Calculated properties

At the LC-ωPBE-D3(BJ)/SMD//B3LYP-D4 level, the In(OH)$_2$(H$_2$O)-PH$_2$ + H$_2$O$_2$ reaction in water (In–P bond oxidation, cluster model of InP) (3 further explicit waters, etchant at 1 mol/L, multistep oxidation) (remark: this method missed its lab check; includes the metal's uptake of water; the metal may hold too few waters) shows a Gibbs energy of the reactant complex relative to the separated reactants (25 °C) of -13.6 kJ/mol, a Gibbs energy of the first transition state relative to the separated reactants (P-O forms, O-O breaks and 2 H transfers, 25 °C) of 131.4 kJ/mol, a Gibbs energy of the first intermediate relative to the separated reactants (with the bond whole and no new group other than water on the metal after the oxidant has split, 25 °C) of -309.8 kJ/mol, a Gibbs energy of the second intermediate relative to the separated reactants (with the bond whole and no new group other than water on the metal after the oxidant has split, 25 °C) of -336.5 kJ/mol, a Gibbs energy of the third transition state relative to the separated reactants (In-O forms, 25 °C) of -317.9 kJ/mol and a Gibbs energy of the third intermediate relative to the separated reactants (with the bond whole and a new group other than water on the metal after the oxidant has split, 25 °C) of -337.1 kJ/mol.
At the DFT (PBEsol) level, W_3 on ML 1T-HfS$_2$ (lowest form found, unreacted with the surface) (remark: the same calculation in r2SCAN+rVV10 missed its lab check; rests on an intact structure that is metastable against reacting with the surface) shows a binding energy per atom against isolated adatoms (positive if bound) of 0.12 eV, an energy to detach one atom as an isolated adatom of 1.30 eV, an energy per atom relative to the bulk metal of 3.35 eV and a binding energy per atom against free atoms (positive if bound) of 5.80 eV.
At the transition-state theory with Eckart tunneling on PW6B95-D3(BJ)//ωB97X-D3(BJ) level, the gas-phase reaction SiCl(CH3)3 + Si(OH)2(OSiH3)2 → Si(CH3)3(OSi(OH)(OSiH3)2) + HCl (second reactant: a molecular model of a geminal silanol; surface modeled: silica) (remark: not checked against measurements) shows a log10 of the rate constant in cm³ molecule⁻¹ s⁻¹ (100 °C, high-pressure limit) of -30.2, a log10 of the rate constant in cm³ molecule⁻¹ s⁻¹ (200 °C, high-pressure limit) of -27.4, a log10 of the rate constant in cm³ molecule⁻¹ s⁻¹ (300 °C, high-pressure limit) of -25.6 and a log10 of the rate constant in cm³ molecule⁻¹ s⁻¹ (400 °C, high-pressure limit) of -24.3.
At the r2SCAN + T-matrix and Boltzmann transport level, the point defect O$_\text{i}$ in 2H-aluminum nitride (charge +1, 1 unpaired electron, no free-carrier scattering, averaged over directions) (remark: this method missed its lab check on dopants that give free carriers; the defect's scattering is probably a little low; leaves out scattering by the defect's spin or reorientation) shows a lattice thermal conductivity at 300 K (1e17 defects/cm³) of 344 W/(m K), a lattice thermal conductivity at 300 K (1e18 defects/cm³) of 339 W/(m K), a lattice thermal conductivity at 300 K (1e19 defects/cm³) of 301 W/(m K), a lattice thermal conductivity at 300 K (1e20 defects/cm³) of 185 W/(m K) and a lattice thermal conductivity at 300 K (1e21 defects/cm³) of 76.6 W/(m K).
According to r2SCAN+rVV10, a gain peak (mostly the Si-H stretch of SiH bonded to three Si) in the infrared difference spectrum (after less before, reacting groups only, field normal to the surface, 20 cm-1 line width) of the step SiH2Cl* → SiH* + HCl(g) (at two bonded surface atoms (Si-SiH2Cl and Si-H)) on otherwise hydrogen-terminated Si(110) surface (1.3 nm² cell) (remark: the product may have lower forms) has a harmonic wavenumber of 2145 cm-1.
According to r2SCAN meta-GGA, a Ga atom (bonded to 5 O; to 4 O without the defect; 2.61 Å from the defect) at interstitial H (charge +1; as a hydroxyl; nearest metals Ga at 2.5 Å, Ga at 2.6 Å, In at 2.7 Å, In at 2.8 Å and In at 2.9 Å) in amorphous In-Ga oxide (In:Ga = 2:1) (remark: such values missed their lab check; a learned potential made the glass) has a quadrupole coupling C_Q of ⁷¹Ga of 17.9 MHz and a field-gradient asymmetry η of 0.65.
At the CCSD(T)//PBE0-D3(BJ) level, the gas-phase reaction Mo(O)HCl2 → MoOCl + HCl (remark: not checked against measurements; a large T1 diagnostic; the program warned about an electronic state; the products need a change of spin) shows an activation enthalpy at 298 K (one step) of 240.5 kJ/mol.
According to r2SCAN meta-GGA, gallium nitride (P6$_3$mc, hexagonal) (wurtzite structure, in shear on (11-20) along [0001], other stresses relaxed) (remark: past the first instability in r2SCAN) has a strain normal to the plane (at 35% shear strain) of -6.3 %, a strain normal to the plane (at 36.8% shear strain) of -7.4 %, a strain normal to the plane (at 38.5% shear strain) of -8.6 % and a strain normal to the plane (at 39.4% shear strain) of -9.6 %.